Simulation summary

trigonal AlBaO₈Sb₂ (No. 164) by MACE-MPA-0 (machine-learned potential) (remark: without LO-TO splitting) → ω_max(Γ) 804 cm-1
KCaAs (P4/nmm) by DFT-PBEsol (remark: without LO-TO splitting) → ω_max(Γ) 227 cm-1